Calculated properties

- tetragonal Ir3P2 (P-4m2): MS0 DOS within ~0.2 eV of EF 0.622 states/eV per atom
- PbCd2Se2Te (P3m1), on the lattice of PbMg2Se2Te: LDA DOS within ~0.2 eV of EF 0.105 states/eV per atom
- orthorhombic RaSr2RhO5 (Immm): HSE06 (remark: doubtful: the k-mesh, or the interpolation on it, may be too coarse) DOS within ~0.2 eV of EF 0.116 states/eV per atom
- trigonal Ir2Ni (P-3m1): vdW-DF2 DOS within ~0.2 eV of EF 1.563 states/eV per atom, mean Fermi speed 3.435 10⁵ m/s